Simulation summary

Compound; Case; Method; Remark; Result
Al adatom on freestanding perfect graphene, biaxially stretched by 6%; -; r²SCAN+rVV10; this method missed its lab check; "binding energy at the most stable site, relative to the free atom (positive = bound) 1.54 eV; energy at the penetration transition state, referenced to the free atom 3.95 eV; lowest-energy-site energy with respect to bulk aluminum 2.20 eV; transition-state energy for passing through the sheet, relative to bulk Al 7.69 eV"
amorphous Ga2O3; "Ga atom (neighbours O at 1.82, 1.89 and 1.92 Å; nearest metal Ga at 3.10 Å; 1.92 Å from the defect) with the most spin in its sphere at an O vacancy (charge +1; the missing O was bonded to 3 Ga; nearest metals Ga at 1.9 Å, Ga at 2.0 Å, Ga at 2.2 Å, Ga at 3.1 Å and Ga at 3.3 Å)"; DFT (r2SCAN); "not checked against measurements; a learned potential made the glass; this method's Ga and In couplings were 30 to 70% too small in two measured radicals; the isotropic part lacks core polarization; this form is never the stable one in HSE06"; "isotropic hyperfine parameter for ⁶⁹Ga 2682 MHz; ⁶⁹Ga hyperfine tensor eigenvalue closest to zero 2611 MHz; principal ⁶⁹Ga hyperfine coupling constant of intermediate magnitude 2612 MHz; principal ⁶⁹Ga HFCC (largest in magnitude) 2823 MHz"
pair of neutral Ca and Ba atoms in vacuum; collision treated classically, repulsive wall only, lowest state found, as a function of relative translational energy; scalar-relativistic r²SCAN; not checked against measurements; "momentum-transfer cross section at 100 eV 5.09 Å²; momentum-transfer cross section at 300 eV 2.98 Å²"
pair of neutral He and Ca atoms in vacuum; state: lowest found, ratio: interaction energy / unscreened nuclear repulsion energy; scalar-relativistic r²SCAN; not checked against measurements; "screening function at r = 2 Å 0.00253; screening function at r = 2.2 Å 0.00199; screening function at r = 2.4 Å 0.00165; screening function at r = 2.6 Å 0.00137; screening function at r = 2.8 Å 0.00113; screening function at r = 3 Å 0.000903"
Br ligand loss on Al/Sc-terminated Al3Sc(111) (Al(N(CH3)2)Br2* → Al(N(CH3)2)Br* + Br*); -; harmonic transition-state theory on optB88-vdW//rev-vdW-DF2; the same calculation in rev-vdW-DF2 missed its lab check on barriers; "log10 of the forward rate constant in s⁻¹ at 200 °C 12.5; log10 of the forward rate constant in s⁻¹ at 300 °C 12.7; log10 of the forward rate constant in s⁻¹ at 400 °C 12.8; log10 k_b (s⁻¹ per site, unit coverages) at 300 °C 10.3; log10 of the fraction of gas-phase collisions with the surface that lead to reaction at 300 °C 0.0"
the gas-phase dissociation MoF2Cl⁻ → MoFCl⁻ + F; -; ωB97M-V//ωB97X-D3(BJ); not checked against measurements; ΔE_diss(0 K) 5.18 eV
gas-phase reaction B(OtBu)3 + HF → BF(OtBu)2 + tBuOH; -; ωB97M(2)//PBE0-D3(BJ); "not checked against measurements; the barrier from the reactants' complex may be much higher"; enthalpy of activation at 298 K (one step, relative to separated reactants) 69.9 kJ mol⁻¹
elementary step N2* → 2 N* on NiAl(110) with mixed Al/Ni termination; -; optB88-vdW//rev-vdW-DF2; not checked against measurements; energy change of the surface reaction, each species adsorbed on its own -0.76 eV
rhombohedral barium metatitanate; Cu interstitial; DD-RSH-CAM; -; "shortest Cu–O separation, defect charge +3 1.80 Å; shortest Cu–O separation, defect charge +2 1.91 Å; shortest Cu–O separation, defect charge +1 2.03 Å"
In-Zn-O in the amorphous phase (In:Zn at. ratio 1:3); metal atom (of those within 4 Å) whose 1s level changes most at interstitial H (charge +1); LAK on r²SCAN geometries; "such values missed their lab check; a learned potential made the glass; some sites include a lasting rearrangement of the glass"; "site-averaged magnitude of the ⁶⁷Zn NMR quadrupolar coupling C_Q (15 such Zn sites) 25.2 MHz; lower end of the range of ⁶⁷Zn C_Q magnitudes across 15 sites occupied by zinc 7.8 MHz; maximum absolute nuclear quadrupole coupling constant C_Q of zinc-67 among 15 sites where that atom is zinc 42.9 MHz; SD (1σ) of abs(C_Q) for ⁶⁷Zn over 15 Zn sites 11.1 MHz"
adlayer of atomic Cl on Si-terminated PtSi(011) (axes b < a < c); simulation cell of 1.58 nm² in the surface plane; rev-vdW-DF2; "not checked against measurements; the surface itself rearranges; lies above a mixture of thinner and denser layers in rev-vdW-DF2"; mean formation energy per adsorbate at 8.9 per nm², against Cl2(g) -1.78 eV
amorphous SiO2 surface bearing 4.1 OH groups per nm²; "reaction Mo(CO)6 → Mo(CO)5* + CO at a full inhibitor layer of HCOOH (bound by HCOOH + OH* → CHO2* + H2O; 4.1 per nm²), lateral cell area: 1.45 nm²"; optB88-vdW//r²SCAN+rVV10; "not checked against measurements; one patch of a glass that a learned potential made; the slab has a lower form"; energy of the adsorbed products relative to the separated reactants 0.38 eV
anatase-type TiO2 with Ti-site co-doping by 2 Al and 2 Sb per 8 formula units; lowest-energy arrangement identified, zero stress, space group C2/m; r²SCAN+rVV10; not checked against measurements; "average bond length at the Ti sites 1.947 Å; CN_eff(Ti) 5.9; average bond length at the Al sites 1.903 Å; CN_eff(Al) 5.9; average bond length at the Sb sites 1.972 Å; CN_eff(Sb) 6"
gaseous tert-butylhydrazine (tBuNHNH2); C atom (bonded to N and 3 C), isolated molecule; RPBE ΔSCF on r²SCAN+rVV10 geometries; -; "vacuum-referenced C 1s core-level binding energy calibrated against one experimental peak 291.18 eV; C 1s core-level shift with respect to C bound to 4 H atoms in gaseous CH4 0.34 eV"
HF adsorbed on Mo(110) with an O precoverage of 10.7 nm⁻²; simulation cell of 1.12 nm² in the surface plane; RPBE//rev-vdW-DF2; "the same calculation in rev-vdW-DF2 missed its lab check on clean surfaces; the layer has a lower arrangement that the search missed"; "adsorption energy, with more negative values meaning stronger binding -0.04 eV; change in adsorption energy relative to the clean surface (positive = weaker binding) 0.01 eV"
gallium mononitride; complex formed by the N vacancy and a Fe atom occupying a Ga lattice site, charge 0, spin 2, about Cs symmetry, nucleus: Ga with 4 N at 1.92 to 1.96 Å, 3.16 Å from the atom with the most spin, mean of 4 alike; hybrid DFT (HSE06); -; "C_Q(⁶⁹Ga) -8.00 MHz; asymmetry parameter η 0.78; atomic spin population (Voronoi partitioning) 0.008 electrons; s contribution to the site's PAW-sphere spin magnetisation 0.002 electrons; local p-channel spin population (PAW-sphere projection) 0.003 electrons; N_d↑ − N_d↓ in the atom's PAW sphere 0.003 electrons"